Simulation summary

Compound  Symmetry  Case  Method  Result
tetragonal TiIn  P4/mmm  -  r2SCAN meta-GGA  lowest optical phonon frequency at Γ (imaginary shown as negative) 170.6 cm⁻¹
monoclinic Sr<sub>2</sub>GaBiO<sub>6</sub>  C2/m  on the lattice of Sr2AuBiO6  DFT (PBEsol)  lowest optical phonon frequency at Γ (imaginary shown as negative) 63.71 cm⁻¹
rhombohedral Zr<sub>4</sub>CN<sub>3</sub>  R-3m  +3% shear strain between [0001] and [1-100]  r2SCAN meta-GGA  lowest optical phonon frequency at Γ (imaginary shown as negative) 116.2 cm⁻¹
K2PbSnSb2  P3m1  -  r2SCAN meta-GGA  lowest optical phonon frequency at Γ (imaginary shown as negative) 30.45 cm⁻¹
rhombohedral YZn<sub>2</sub>Al  R-3m  -  PET-MAD-S 1.6 (machine-learned potential)  lowest optical phonon frequency at Γ (imaginary shown as negative) 129.9 cm⁻¹
monoclinic Ca<sub>2</sub>Os<sub>2</sub>Ge<sub>2</sub>C  C2/m  +3.6% shear strain between [010] and [001]  r2SCAN meta-GGA  lowest optical phonon frequency at Γ (imaginary shown as negative) 104.3 cm⁻¹
monoclinic Cd<sub>2</sub>I<sub>3</sub>Cl<sub>3</sub>  C2  +2% biaxial strain in the (001) plane  DFT (PBEsol)  lowest optical phonon frequency at Γ (imaginary shown as negative) 20.81 cm⁻¹; mean clamped-ion dielectric constant 3.254; polarization-averaged long-wavelength refractive index 1.804
tetragonal In<sub>2</sub>SbSe  P4/mmm  on the lattice of In2SbTe  HSE06 hybrid DFT  lowest optical phonon frequency at Γ (imaginary shown as negative) -56.52 cm⁻¹